Simulation summary

ScNbSi2 [No. 13] was studied in r²SCAN, where its absorption of a small sphere in water (400 to 700 nm) equals 14 μm²/μm³ and its absorption of a small sphere in water (700 to 1350 nm) equals 5.7 μm²/μm³.
La6RuIrPt2 [No. 146] was studied in r²SCAN, where its absorption of a small sphere in water (400 to 700 nm) equals 17 μm²/μm³ and its absorption of a small sphere in water (700 to 1350 nm) equals 5.7 μm²/μm³.
PdTeSe [No. 11] was studied in r²SCAN, where its absorption of a small sphere in water (400 to 700 nm) equals 14 μm²/μm³ and its absorption of a small sphere in water (700 to 1350 nm) equals 3.5 μm²/μm³.
Within r²SCAN, Ca2YNi6Zn9 [No. 191] is found to have an absorption of a small sphere in water (400 to 700 nm) of 21 μm²/μm³ and an absorption of a small sphere in water (700 to 1350 nm) of 5.2 μm²/μm³.
Within r²SCAN, Zr4AuAs [No. 124] is found to have an absorption of a small sphere in water (400 to 700 nm) of 17 μm²/μm³ and an absorption of a small sphere in water (700 to 1350 nm) of 4.7 μm²/μm³.
ZrZnGa [No. 62] was studied in r²SCAN, where its absorption of a small sphere in water (400 to 700 nm) equals 12 μm²/μm³ and its absorption of a small sphere in water (700 to 1350 nm) equals 5.4 μm²/μm³.
Within r²SCAN, BaPd2Ga3 [No. 63] is found to have an absorption of a small sphere in water (400 to 700 nm) of 20 μm²/μm³ and an absorption of a small sphere in water (700 to 1350 nm) of 6.0 μm²/μm³.
Sr5Rh2Bi [No. 140] was studied in r²SCAN, where its absorption of a small sphere in water (400 to 700 nm) equals 19 μm²/μm³ and its absorption of a small sphere in water (700 to 1350 nm) equals 8.2 μm²/μm³.
Within r²SCAN, Sc2Zr [No. 155] is found to have an absorption of a small sphere in water (400 to 700 nm) of 15 μm²/μm³ and an absorption of a small sphere in water (700 to 1350 nm) of 5.3 μm²/μm³.
Pt15ZnSn4 [No. 123] was studied in r²SCAN, where its absorption of a small sphere in water (400 to 700 nm) equals 9.9 μm²/μm³ and its absorption of a small sphere in water (700 to 1350 nm) equals 2.3 μm²/μm³.
Within r²SCAN, Sr2Zn4Sn3Bi [No. 115] is found to have an absorption of a small sphere in water (400 to 700 nm) of 11 μm²/μm³ and an absorption of a small sphere in water (700 to 1350 nm) of 5.4 μm²/μm³.
Sc2RhAu [No. 123] was studied in r²SCAN, where its absorption of a small sphere in water (400 to 700 nm) equals 25 μm²/μm³ and its absorption of a small sphere in water (700 to 1350 nm) equals 7.0 μm²/μm³.
Ba4PtGa3 [No. 25] was studied in r²SCAN, where its absorption of a small sphere in water (400 to 700 nm) equals 23 μm²/μm³ and its absorption of a small sphere in water (700 to 1350 nm) equals 7.5 μm²/μm³.
Within r²SCAN, La2Ir4SnGe3 [No. 115] is found to have an absorption of a small sphere in water (400 to 700 nm) of 16 μm²/μm³ and an absorption of a small sphere in water (700 to 1350 nm) of 5.5 μm²/μm³.
ScZrPd [Cmcm] was studied in r²SCAN, where its absorption of a small sphere in water (400 to 700 nm) equals 18 μm²/μm³ and its absorption of a small sphere in water (700 to 1350 nm) equals 4.5 μm²/μm³.
Pd2AgGa6 [C2/m] was studied in r²SCAN, where its absorption of a small sphere in water (400 to 700 nm) equals 11 μm²/μm³ and its absorption of a small sphere in water (700 to 1350 nm) equals 4.0 μm²/μm³.
Within r²SCAN, BaLa2MgRu [P4/mmm] is found to have an absorption of a small sphere in water (400 to 700 nm) of 24 μm²/μm³ and an absorption of a small sphere in water (700 to 1350 nm) of 5.8 μm²/μm³.
Within r²SCAN, L12 NbRu3 is found to have an absorption of a small sphere in water (400 to 700 nm) of 7.4 μm²/μm³ and an absorption of a small sphere in water (700 to 1350 nm) of 3.2 μm²/μm³.
Within r²SCAN, Ho2MgGe2 [No. 127] is found to have an absorption of a small sphere in water (400 to 700 nm) of 11 μm²/μm³ and an absorption of a small sphere in water (700 to 1350 nm) of 5.0 μm²/μm³.
Within r²SCAN, ScSb [Pm-3m] is found to have an absorption of a small sphere in water (400 to 700 nm) of 14 μm²/μm³ and an absorption of a small sphere in water (700 to 1350 nm) of 8.5 μm²/μm³.
Within r²SCAN, Y2ZrZn [No. 123] is found to have an absorption of a small sphere in water (400 to 700 nm) of 17 μm²/μm³ and an absorption of a small sphere in water (700 to 1350 nm) of 6.0 μm²/μm³.
Mg2NbPd3 [No. 123] was studied in r²SCAN, where its absorption of a small sphere in water (400 to 700 nm) equals 19 μm²/μm³ and its absorption of a small sphere in water (700 to 1350 nm) equals 4.2 μm²/μm³.
Within r²SCAN, BaIr2Zn [No. 166] is found to have an absorption of a small sphere in water (400 to 700 nm) of 19 μm²/μm³ and an absorption of a small sphere in water (700 to 1350 nm) of 4.9 μm²/μm³.
Mg4ZrAg [No. 123] was studied in r²SCAN, where its absorption of a small sphere in water (400 to 700 nm) equals 12 μm²/μm³ and its absorption of a small sphere in water (700 to 1350 nm) equals 5.0 μm²/μm³.
Sc2Ir5InSi2 [No. 127] was studied in r²SCAN, where its absorption of a small sphere in water (400 to 700 nm) equals 15 μm²/μm³ and its absorption of a small sphere in water (700 to 1350 nm) equals 3.6 μm²/μm³.
Er3Pt4 [No. 148] was studied in r²SCAN, where its absorption of a small sphere in water (400 to 700 nm) equals 16 μm²/μm³ and its absorption of a small sphere in water (700 to 1350 nm) equals 4.7 μm²/μm³.
Within r²SCAN, Y2ScRu2 [No. 71] is found to have an absorption of a small sphere in water (400 to 700 nm) of 13 μm²/μm³ and an absorption of a small sphere in water (700 to 1350 nm) of 5.1 μm²/μm³.
Within r²SCAN, EuNi2B2C [No. 139] is found to have an absorption of a small sphere in water (400 to 700 nm) of 17 μm²/μm³ and an absorption of a small sphere in water (700 to 1350 nm) of 6.0 μm²/μm³.
Sr3Cu2Au4 [C2/m] was studied in r²SCAN, where its absorption of a small sphere in water (400 to 700 nm) equals 24 μm²/μm³ and its absorption of a small sphere in water (700 to 1350 nm) equals 13 μm²/μm³.
Sr2Ir3ZnGe4 [No. 115] was studied in r²SCAN, where its absorption of a small sphere in water (400 to 700 nm) equals 26 μm²/μm³ and its absorption of a small sphere in water (700 to 1350 nm) equals 4.8 μm²/μm³.
La8PdCu2 [C2/m] was studied in r²SCAN, where its absorption of a small sphere in water (400 to 700 nm) equals 19 μm²/μm³ and its absorption of a small sphere in water (700 to 1350 nm) equals 3.9 μm²/μm³.
Within r²SCAN, Ru4Ir5 [No. 139] is found to have an absorption of a small sphere in water (400 to 700 nm) of 6.3 μm²/μm³ and an absorption of a small sphere in water (700 to 1350 nm) of 1.9 μm²/μm³.